Ni2Co2Fe3Mn [Amm2], at a pressure of 10 GPa | optPBE-vdW | average DOS within approximately ±0.2 eV of the Fermi level: 1.126 states/eV per atom | spin polarization ratio near the Fermi energy: 13.66 % | largest local magnetic moment (spin contribution): 2.189 μ_B
NbVO4 [I-4m2] | DFT-LDA | average DOS within approximately ±0.2 eV of the Fermi level: 0.609 states/eV per atom | spin polarization ratio near the Fermi energy: 90.45 % | largest local magnetic moment (spin contribution): 1.487 μ_B
InRu2Ta [Fm-3m], sheared by +4.5% between the [110] and [001] axes | MACE-MPA-0 (machine-learned potential) | strain energy: 14.15 meV per atom | stress in shear: 6.217 GPa
CuNi2Sb [P4/mmm] | PET-OMat-S (machine-learned potential) | G_VRH: 46.48 GPa | Young's modulus (Voigt–Reuss–Hill average): 126.1 GPa | c11: 214.3 GPa | c12: 93.74 GPa | c13: 127.7 GPa | c33: 188.0 GPa
GeSe2 [P41212], +3% shear strain between [100] and [001] | GGA-PBEsol | strong optical absorption onset E_onset at 10 μm⁻¹: 1.667 eV | reflectance R at λ = 589 nm: 41.27 % | refractive index at 589 nm: 3.799 | extinction coefficient k at 589 nm: 1.687 | refractive index at 193 nm: 1.825 | extinction coefficient k at 193 nm: 2.013 [measured: unstrained GeSe2 (phase not stated): refractive index = 2.83 (at 589 nm, middle principal value)]
CuFeLa2Ge2 [P-6m2] | GGA-PBEsol | magnetic moment: 0.43 Bohr magnetons per atom
MoTiHf4 [Amm2], at a pressure of 2 GPa | HSE | calculated bandgap: 0.00 eV
Ti3MoSi4 [Pmmm] | r²SCAN | distance from titanium to the furthest atom in its first coordination sphere: 2.882 Å